[r²SCAN+rVV10] CoYGeH2 [P-6m2]: crystal density = 6.37 g/cm^3, E_compound − E_competing phases = 41 meV/atom, cohesive energy (E_coh) = 4.17 eV/atom, total density of states (TDOS) at EF = 0.45 per eV per atom
[DFT-r2SCAN] Ru2YGe2 [I4/mmm]: crystal density = 8.21 g/cm^3, E_compound − E_competing phases = -91 meV/atom, cohesive energy (E_coh) = 5.60 eV/atom, total density of states (TDOS) at EF = 0.44 per eV per atom
[DFT-r2SCAN] CuY2LiGe2 [P2_1/m]: crystal density = 5.65 g/cm^3, E_compound − E_competing phases = 22 meV/atom, cohesive energy (E_coh) = 4.35 eV/atom, total density of states (TDOS) at EF = 0.15 per eV per atom
[r²SCAN+rVV10] Ag2BaSiSe4 [I222]: crystal density = 5.61 g/cm^3, cohesive energy (E_coh) = 3.94 eV/atom [observed: Ag2BaSiSe4 (tetragonal, I-42m): density = 5.631 g/cm³ (calculated from X-ray cell)]
[r²SCAN+U] Mo2O5 (molybdenum pentoxide) [P2_1/m]: crystal density = 4.17 g/cm^3, E_compound − E_competing phases = 35 meV/atom
[DFT-PBE] Cr3V6B2C7 [Amm2]: crystal density = 5.93 g/cm^3, E_compound − E_competing phases = 53 meV/atom, cohesive energy (E_coh) = 6.66 eV/atom, total density of states (TDOS) at EF = 0.52 per eV per atom
[r²SCAN+rVV10] K2TcCl6 (potassium hexachlorotechnetate) [P2_1/c]: crystal density = 2.81 g/cm^3, E_compound − E_competing phases = -118 meV/atom, cohesive energy (E_coh) = 3.53 eV/atom
[DFT-r2SCAN] MnScC2 [P6_3/mmc], no spin: crystal density = 5.13 g/cm^3, cohesive energy (E_coh) = 5.87 eV/atom, total density of states (TDOS) at EF = 0.70 per eV per atom
[r²SCAN+U] Mn3CrO6 [P1]: crystal density = 5.11 g/cm^3, E_compound − E_competing phases = 69 meV/atom
[DFT-r2SCAN] U4BC4 [I4/mmm]: crystal density = 13.04 g/cm^3, cohesive energy (E_coh) = 6.83 eV/atom
[DFT-r2SCAN] Li2MnN2 [I-42d]: crystal density = 3.19 g/cm^3, E_compound − E_competing phases = 53 meV/atom, cohesive energy (E_coh) = 3.77 eV/atom, total density of states (TDOS) at EF = 0.27 per eV per atom
[r²SCANh] CrK6SbTe3 [P6_3mc]: crystal density = 2.99 g/cm^3
[r²SCAN+rVV10] Yb2Ba3O5Cl2 [I4/mmm]: crystal density = 6.49 g/cm^3, E_compound − E_competing phases = -35 meV/atom, cohesive energy (E_coh) = 5.59 eV/atom
[r²SCAN+rVV10] SeO2 [Cmce]: crystal density = 3.77 g/cm^3, E_compound − E_competing phases = 34 meV/atom, cohesive energy (E_coh) = 3.52 eV/atom [observed: SeO2 (downeyite, P42/mbc): density = 4.161 g/cm³ (X-ray)]
[r²SCAN+rVV10] ordered NiSe1.5S0.5 [R-3]: crystal density = 6.16 g/cm^3, cohesive energy (E_coh) = 3.85 eV/atom
[r²SCAN+U] WK2F7 [P2_1]: crystal density = 3.61 g/cm^3, E_compound − E_competing phases = 8 meV/atom